Simulation summary

ordered Rb0.4Na0.6Br [C2/m, monoclinic]
functional: HSE06
computed band gap: 5.10 eV

BaAg2VSeS3 [P1, triclinic]
functional: PBEsol+DMFT
computed band gap: 0.00 eV

Cs3Rb2CuBi2 [R-3m, rhombohedral]
functional: PBEsol
computed band gap: 0.50 eV

Nb2FeGa3 [P63/mmc, hexagonal]
functional: PBEsol+DMFT
computed band gap: 0.00 eV